DFT results

the reaction CHOH* → HCO* + H* on Mo(110)
functional: rev-vdW-DF2
remark: this method missed its lab check
activation barrier from the adsorbed reactant: 0.65 eV

CH$_{3}$CH$_{2}$OH(a) → CH$_{2}$CH$_{2}$OH(a) + H(a) on the Rh(111) facet
functional: r²SCAN+rVV10//rev-vdW-DF2
remark: the same calculation in rev-vdW-DF2 missed its lab check; the slab's lower magnetic state isn't used
activation barrier from the adsorbed reactant: 0.59 eV
energy of the transition state relative to the gas-phase reactant: -0.36 eV

C$_{2}$H$_{5}$(a) → CH$_{3}$CH(a) + H(a) on the Ru(0001) facet
functional: rev-vdW-DF2
remark: this method missed its lab check
activation barrier from the adsorbed reactant: 0.23 eV

the reaction CH3OH* → CH2OH* + H* on Ir(111) precovered with 3.9 F per nm², 1.03 nm² cell
functional: RPBE//rev-vdW-DF2
activation barrier from the adsorbed reactant: 0.99 eV
reverse activation barrier from the separately adsorbed products: 0.79 eV
energy of the transition state less that on the clean surface, both relative to the gas: -0.42 eV